crystal & symmetry & theory & result \\
\hline
CsTlSeO3 & P-3m1 & r2SCAN & mean Bader effective charge Q_B of Cs 0.86 e; mean Bader effective charge Q_B of Tl 0.80 e; mean Bader effective charge Q_B of Se 1.92 e; mean Bader effective charge Q_B of O -1.19 e \\
HfZrNiP & P21/m & r2SCAN & V_zz at the P nucleus 1.05 ×10²¹ V/m²; EFG asymmetry parameter η at the P site 0.04 \\
SrTa2Nb2O6 & P4/mmm & r2SCAN & D(E_F) 0.17 per eV per atom \\
FeGeS & P21/c & r2SCAN & mean Bader effective charge Q_B of Fe 0.36 e; mean Bader effective charge Q_B of Ge 0.39 e; mean Bader effective charge Q_B of S -0.75 e \\
W2CoRh5 & Amm2 & r2SCAN & mean atomic volume 13.7 Å3/atom \\
CeSbOS2 & P21/m & r²SCAN+rVV10 & magnitude of m_s(Ce) with SOC 0.74 μ_B; total spin moment M_spin with spin–orbit coupling (SOC) 0.78 μB per formula unit \\
CaCu2Sn2 & C2/m & r2SCAN & real dielectric function ε_1(633 nm) 4.6; imaginary part of the dielectric function at 633 nm 17 \\
Cr3Rh & Pm-3n & r2SCAN & smallest chromium–chromium separation d_min 2.37 Å; Cr–Rh nearest-neighbor distance 2.65 Å \\
TiFeCuAl & F-43m & r2SCAN & interband ε_2 at 0.5 eV 52; interband ε_2 at 0.75 eV 35; interband ε_2 at 1 eV 28; interband ε_2 at 1.25 eV 22; interband ε_2 at 1.5 eV 20; interband ε_2 at 2 eV 17 \\
Zr5S8 & R-3m & r2SCAN & elastic modulus c11 159 GPa; elastic modulus c12 39.1 GPa; elastic modulus c13 46.9 GPa; elastic modulus c33 106 GPa; elastic modulus c44 48.0 GPa; elastic modulus c14 -15.4 GPa \\
Zr4MnRu3 & P4/mmm & r2SCAN & worst-axis ρ_0λ 18.8 ×10⁻¹⁶ Ω m²; current spin polarization 17 % \\
Mg2Cu3Ge2 & C2/m & r2SCAN & ΔH_f -0.08 eV/atom \\